First-principles data

r2SCAN meta-GGA run on C2/m β-Ga2O3 with 4.17% Pb-for-Ga substitution (1.6×10²¹ dopants per cm³), periodic neutral impurity centers of C_1h symmetry, 6 O in the first coordination shell, pristine r2SCAN lattice vectors, non-SOC calculation (remark: not checked against measurements; another form is close in energy, and other methods may prefer it; a negative gap means that bands overlap; its carriers are neither clearly free nor bound) finished: calculated gap between occupied and unoccupied bands of the doped supercell at the sampled k-points = -0.061 eV
TASK on r2SCAN geometries run on Mo_Ge-doped rutile-type GeO2 (P42/mnm) at 6.25% Ge-site occupancy (2.2×10^21 cm^-3), neutral dopants arranged periodically, fixed undoped r2SCAN cell, without spin-orbit interaction (remark: not checked against measurements; other states lie between the host-like edges) finished: calculated gap between occupied and unoccupied bands of the doped supercell at the sampled k-points = 0.467 eV
HSE06 on r2SCAN geometries run on Si (Fd-3m) substitutionally doped with 1.5×10²¹ cm⁻³ Ti (3.12 at.%), neutral dopants arranged periodically, fixed undoped r2SCAN cell, without spin-orbit interaction (remark: not checked against measurements; other states lie between the host-like edges) finished: calculated gap between occupied and unoccupied bands of the doped supercell at the sampled k-points = 1.158 eV